r2SCAN+rVV10 predicts that an F atom (bonded to C; one of 6 alike) of intact adsorbed octafluorocyclobutane on bare monoclinic ZrO2(-111) (coverage 0.75 per nm²) has a bond length d(F-C) of 1.34 Å and a vertical offset Δz from the highest non-H atom of the pre-adsorption surface of 4.3 Å.